Compound	Space group	System	Theory	QS(Ir) [mm/s]	Electric field gradient (EFG) V_zz at iridium nuclei [×10²¹ V/m²]	Asymmetry parameter of the electric field gradient at Ir
MnIrSi	P-62m, no. 189	193Ir nuclear gamma resonance (NGR) spectrum	r2SCAN	1.51	9.21	0.62